Simulation summary

Task: estimate the rev-vdW-DF2 result for PO/Rh(111).
Answer: minimum adsorbate–surface P–Rh distance 2.25 Å and adsorbate O–P bond length 1.48 Å